With r2SCAN+rVV10, we obtain for Sr₂Bi₃ intermetallic [Pnna] a wavelength (dip in reflectance) of 450 nm and a reflectance (dip in reflectance) of 39 %.

With r²SCAN, we obtain for Ti₂CO [I4₁/amd] a wavelength (dip in reflectance) of 400 nm and a reflectance (dip in reflectance) of 20 %.

With r2SCAN+rVV10, we obtain for Sn₂PTe [R3̄m] a wavelength (dip in reflectance) of 490 nm and a reflectance (dip in reflectance) of 69 %.

Calculations on Ca₃Ga₂ intermetallic [Immm] with r²SCAN yield a wavelength (dip in reflectance) of 600 nm and a reflectance (dip in reflectance) of 55 %.

Calculations on Ca₂MgPt₂ intermetallic [Immm] with r²SCAN yield a wavelength (dip in reflectance) of 500 nm and a reflectance (dip in reflectance) of 33 %.

With r²SCAN, we obtain for ZrRh₂Zn intermetallic [P4/mmm] a wavelength (dip in reflectance) of 420 nm and a reflectance (dip in reflectance) of 43 %.

With r²SCAN, we obtain for Nb₂Pd₃ intermetallic [I4/mmm] a wavelength (dip in reflectance) of 400 nm and a reflectance (dip in reflectance) of 51 %.

Calculations on CaSc₂Au₃ intermetallic [P4/mmm] with r²SCAN yield a wavelength (dip in reflectance) of 520 nm and a reflectance (dip in reflectance) of 32 %.

With r²SCAN, we obtain for AgCu₂AlSe₄ (silver copper aluminum selenide) [I4̄2m] a wavelength (dip in reflectance) of 580 nm and a reflectance (dip in reflectance) of 3 %.

Calculations on ZrTi4 [I4/m] with r²SCAN yield a wavelength (dip in reflectance) of 420 nm and a reflectance (dip in reflectance) of 51 %.

With r²SCAN, we obtain for Zr₅CuSn₃ intermetallic [P6₃/mcm] a wavelength (dip in reflectance) of 700 nm and a reflectance (dip in reflectance) of 45 %.

Calculations on Y₄ScTe₅ (yttrium scandium telluride) [I4/m] with r2SCAN+rVV10 yield a wavelength (dip in reflectance) of 480 nm and a reflectance (dip in reflectance) of 10 %.

With r²SCAN, we obtain for Sc₃IrIn₂ intermetallic [Cmmm] a wavelength (dip in reflectance) of 440 nm and a reflectance (dip in reflectance) of 47 %.

With r²SCAN, we obtain for Cu₂AuSn₄ intermetallic [R3̄m] a wavelength (dip in reflectance) of 750 nm and a reflectance (dip in reflectance) of 75 %.

Calculations on ErAgPb intermetallic [P6̄2m] with r²SCAN yield a wavelength (dip in reflectance) of 660 nm and a reflectance (dip in reflectance) of 49 %.

Calculations on Ba₄Ir₃Ag intermetallic [Pm] with r²SCAN yield a wavelength (dip in reflectance) of 580 nm and a reflectance (dip in reflectance) of 44 %.

Calculations on Mg₃Ru₂Ga₃ intermetallic [P6̄2m] with r²SCAN yield a wavelength (dip in reflectance) of 400 nm and a reflectance (dip in reflectance) of 41 %.

With r²SCAN, we obtain for La₃RhAl₃Si₂ (lanthanum rhodium aluminum silicide) [P6̄2m] a wavelength (dip in reflectance) of 430 nm and a reflectance (dip in reflectance) of 50 %.

With r²SCAN, we obtain for Sr4ZnSi3 [Pmm2] a wavelength (dip in reflectance) of 650 nm and a reflectance (dip in reflectance) of 36 %.

With r²SCAN, we obtain for Y₂ScIn intermetallic [Imm2] a wavelength (dip in reflectance) of 440 nm and a reflectance (dip in reflectance) of 46 %.

With r²SCAN, we obtain for Sr₂Ag₂In₃ intermetallic [C2/m] a wavelength (dip in reflectance) of 400 nm and a reflectance (dip in reflectance) of 55 %.

Calculations on LuTiGe (lutetium titanium germanide) [P4/nmm] with r²SCAN yield a wavelength (dip in reflectance) of 670 nm and a reflectance (dip in reflectance) of 41 %.

Calculations on LuSn₂ intermetallic [Cmcm] with r²SCAN yield a wavelength (dip in reflectance) of 410 nm and a reflectance (dip in reflectance) of 52 %.

Calculations on Zr₄RuRh₃ intermetallic [I4/mmm] with r²SCAN yield a wavelength (dip in reflectance) of 500 nm and a reflectance (dip in reflectance) of 40 %.

Calculations on Sr2Au3ZnSn4 [P-4m2] with r²SCAN yield a wavelength (dip in reflectance) of 700 nm and a reflectance (dip in reflectance) of 46 %.

With r²SCAN, we obtain for IrPdAl₂ intermetallic [P4/mmm] a wavelength (dip in reflectance) of 420 nm and a reflectance (dip in reflectance) of 32 %.

Calculations on ErCdGa [P-62m] with r²SCAN yield a wavelength (dip in reflectance) of 560 nm and a reflectance (dip in reflectance) of 54 %.

Calculations on MgNi₂In intermetallic [P6₃/mmc] with r²SCAN yield a wavelength (dip in reflectance) of 520 nm and a reflectance (dip in reflectance) of 42 %.

Calculations on La4Zn3 [R-3m] with r²SCAN yield a wavelength (dip in reflectance) of 640 nm and a reflectance (dip in reflectance) of 58 %.

With r²SCAN, we obtain for ordered Sr₀.₂Ca₀.₈Zn [P4/mmm] a wavelength (dip in reflectance) of 650 nm and a reflectance (dip in reflectance) of 48 %.

Calculations on Sc₄MgIr₃ intermetallic [R3̄m] with r²SCAN yield a wavelength (dip in reflectance) of 440 nm and a reflectance (dip in reflectance) of 34 %.

Calculations on HfV₄Mn₅ intermetallic [P4/mmm] with r²SCAN yield a wavelength (dip in reflectance) of 520 nm and a reflectance (dip in reflectance) of 46 %.